First-principles data

Calculations on WMnIr2 [P4/mmm] with the RPA on formation and cohesion (on r2SCAN's orbitals) yield a RPA cohesive energy of 6.70 eV/atom.
With the RPA on formation and cohesion (on r2SCAN's orbitals), we obtain for kagome iron monostannide [P6/mmm] a RPA cohesive energy of 3.80 eV/atom.
Calculations on WCo2Zn [Fm-3m] with the RPA on formation and cohesion (on r2SCAN's orbitals) yield a RPA cohesive energy of 4.39 eV/atom.
With the RPA on formation and cohesion (on r2SCAN's orbitals), we obtain for ZrBe2 [P6/mmm] a RPA cohesive energy of 4.31 eV/atom.
With the RPA on formation and cohesion (on r2SCAN's orbitals), we obtain for Ti2BN [P6_3/mmc] a RPA cohesive energy of 6.20 eV/atom.
With the RPA on formation and cohesion (on r2SCAN's orbitals), we obtain for Pt2In3 [P-3m1] a RPA cohesive energy of 4.28 eV/atom.
With the RPA on formation and cohesion (on r2SCAN's orbitals), we obtain for Zr3WOs3 [R-3] a RPA cohesive energy of 7.84 eV/atom.
Calculations on CaHf2ZrN4 [R-3m] with the RPA on formation and cohesion (on r2SCAN's orbitals) yield a RPA cohesive energy of 6.67 eV/atom.